Simulation summary

RbKAgP (Amm2), sodium incorporated on the rubidium sublattice, 1 of 8 replaced / BLYP (remark: doubtful: it includes the strain energy of another functional's geometry) / ΔE_sub: 0.05 eV
RuIr3 (P-6m2), copper incorporated on the iridium sublattice (next to 12 Ir), 1 of 27 replaced / r2SCAN+SOC (remark: doubtful) / ΔE_sub: 0.22 eV
SnF3 (Fm-3m), Si substituting for Sn (site 2 of 2), 1 in 8 / DFT (r2SCAN) (remark: doubtful: it includes the strain energy of another functional's geometry) / ΔE_sub: 1.07 eV
Ta4C2SbAs (P-6m2), germanium incorporated on the arsenic sublattice, 1 of 4 replaced / DFT-PBEsol / ΔE_sub: 0.51 eV
MnAl12 (Im-3), gallium incorporated on the aluminum sublattice, 1 of 24 replaced / r2SCAN+SOC / ΔE_sub: 0.10 eV
SnSiTe3 (P-1), antimony incorporated on the tin sublattice, 1 of 6 replaced / vdW-DF-cx (remark: doubtful: it includes the strain energy of another functional's geometry) / ΔE_sub: 0.65 eV
Ti5Te4 (I4/m), chlorine incorporated on the tellurium sublattice, 1 of 12 replaced / BEEF-vdW (remark: doubtful: it includes the strain energy of another functional's geometry) / ΔE_sub: 0.17 eV
InAl2BP4 (Pm), tin incorporated on the phosphorus sublattice (site 4 of 4), 1 of 16 replaced / hybrid DFT (HSE06) (remark: doubtful: it includes the strain energy of another functional's geometry) / ΔE_sub: 0.97 eV
rhombohedral Bi2Se3 (R-3m), Ir substituting for Bi, 1 in 14 / PET-OMAD-S (machine-learned potential) (remark: doubtful: it includes the strain energy of another functional's geometry) / ΔE_sub: 1.14 eV
Sc3RhPt3 (R-3), gold incorporated on the rhodium sublattice (14-fold site), 1 of 4 replaced / DFT (r2SCAN) / ΔE_sub: -0.14 eV
zinc-blende gallium mononitride, boron incorporated on the gallium sublattice, 1 of 16 replaced / DFT (r2SCAN) / ΔE_sub: 0.40 eV
Cd2GeSiP4 (I-4), Hg substituting for Cd (site 2 of 2), 1 in 10 / DFT-PBEsol / ΔE_sub: 0.40 eV
CrB-type scandium monosilicide (Cmcm), ruthenium incorporated on the silicon sublattice, 1 of 14 replaced / DFT (r2SCAN) / ΔE_sub: 1.23 eV
Ga5AlN5As (Cm), phosphorus incorporated on the nitrogen sublattice (site 3 of 5), 1 of 15 replaced / DFT (r2SCAN) / ΔE_sub: 1.60 eV
Nb3Te (Pm-3n), chlorine incorporated on the tellurium sublattice, 1 of 16 replaced / DFT-PBEsol (remark: doubtful) / ΔE_sub: 2.28 eV
KF (Pm-3m), Br substituting for F, 1 in 16 / DFT-PBEsol / ΔE_sub: 2.74 eV
Pb5SnS2Te4 (Pm), sodium incorporated on the lead sublattice (site 3 of 5), 1 of 10 replaced / PET-MAD-S 1.6 (machine-learned potential) / ΔE_sub: -1.20 eV
stannite CZGeSe, tin incorporated on the zinc sublattice, 1 of 4 replaced / DFT (LDA) (remark: doubtful: it includes the strain energy of another functional's geometry) / ΔE_sub: 1.65 eV
Ba4GeP (P4/mmm), arsenic incorporated on the phosphorus sublattice, 1 of 4 replaced / DFT (r2SCAN) / ΔE_sub: -0.27 eV
6R-tantalum disulphide, sodium incorporated on the tantalum sublattice (site 2 of 2), 1 of 8 replaced / hybrid DFT (HSE06) (remark: doubtful: it includes the strain energy of another functional's geometry) / ΔE_sub: 4.27 eV
V3AsN (Cmcm), oxygen incorporated on the nitrogen sublattice, 1 of 6 replaced / hybrid DFT (HSE06) / ΔE_sub: -0.93 eV
Ti2CSi MAX phase, bismuth incorporated on the silicon sublattice, 1 of 8 replaced / hybrid DFT (HSE06) (remark: doubtful: it includes the strain energy of another functional's geometry) / ΔE_sub: 1.59 eV
Cu3Au-type CrPt3, niobium incorporated on the chromium sublattice, 1 of 8 replaced / MACE-MPA-0 (machine-learned potential) / ΔE_sub: -1.50 eV
fluorite-type platinum dialuminide, mercury incorporated on the aluminum sublattice, 1 of 16 replaced / DFT (r2SCAN) (remark: doubtful) / ΔE_sub: 1.92 eV
SrCuO2 (Cmcm), Nb substituting for Cu, 1 in 8 / hybrid DFT (HSE06) / ΔE_sub: -5.67 eV
Hf3Ge2 (P4/mbm), Ni substituting for Hf (4-fold site), 1 in 18 / DFT (r2SCAN) / ΔE_sub: 1.76 eV
W2VSnS8 (Cm), chromium incorporated on the tungsten sublattice (site 1 of 2), 1 of 4 replaced / rVV10 (remark: doubtful) / ΔE_sub: 0.55 eV
SrPdBi2O6 (R3), silver incorporated on the palladium sublattice, 1 of 4 replaced / hybrid DFT (HSE06) (remark: doubtful: it includes the strain energy of another functional's geometry) / ΔE_sub: 1.05 eV
A15 V3Pt (Pm-3n), lead incorporated on the vanadium sublattice, 1 of 24 replaced / DFT-PBEsol / ΔE_sub: 2.18 eV
Ta2Co (I4/mcm), Si substituting for Co, 1 in 8 / vdW-DF-cx (remark: doubtful: it includes the strain energy of another functional's geometry) / ΔE_sub: -0.81 eV
ScTeS (Cmcm), I substituting for Te, 1 in 12 / hybrid DFT (HSE06) / ΔE_sub: 0.07 eV
cubic indium mononitride, bromine incorporated on the nitrogen sublattice, 1 of 16 replaced / hybrid DFT (HSE06) (remark: doubtful: it includes the strain energy of another functional's geometry) / ΔE_sub: 1.52 eV